DFT results

Al2RhTi (I4/mmm), under an applied pressure of 4.5 GPa | PBEsol | lowest optical phonon frequency at Γ (imaginary shown as negative): 146.4 1/cm
Ag4OSe (P4mm) | r2SCAN | electron effective mass m*: 0.20 m₀